Calculated properties

We ran PBE0-D3(BJ)//ωB97X-D3(BJ) on the gas-phase dissociation SiMe2(NMe2)2 → SiMe2(NMe2) + NMe2 (remark: not checked against measurements) and found that its D_0 is 3.88 eV.
When the dissociation of gaseous CrS into Cr and S atoms is calculated with PBE0-D3(BJ)//ωB97X-D3(BJ) (remark: not checked against measurements), the D_0 is 3.08 eV.
We ran ωB97M-V//ωB97X-D3(BJ) on the gas-phase dissociation MoO2Cl(NEtMe) → MoOCl(NEtMe) + O (remark: not checked against measurements; a ground state's spin is unsure) and found that its D_0 is 6.26 eV.
When the SiCl(NH₂) + NH₂ dissociation channel of the isolated SiCl(NH₂)₂ molecule is calculated with PBE0-D3(BJ)//ωB97X-D3(BJ) (remark: not checked against measurements), the D_0 is 2.59 eV.
When the gas-phase dissociation AuF2 → AuF + F is calculated with B2GP-PLYP-D3(BJ)//ωB97X-D3(BJ) (remark: not checked against measurements; includes a large, rough spin-orbit shift; an electronic state is unsure), the D_0 is 2.91 eV.
We ran CCSD(T)//ωB97X-D3(BJ) on the BBr + O channel of gas-phase BOBr dissociation (remark: not checked against measurements) and found that its D_0 is 8.18 eV.
We ran B2GP-PLYP-D3(BJ)//ωB97X-D3(BJ) on the gas-phase dissociation Zn(OtBu)2 → Zn(OtBu) + OtBu (remark: not checked against measurements) and found that its D_0 is 3.77 eV.
We ran ωB97M-V//ωB97X-D3(BJ) on the separation of gas-phase Mo(OH) into neutral Mo and OH fragments (remark: not checked against measurements) and found that its D_0 is 3.62 eV.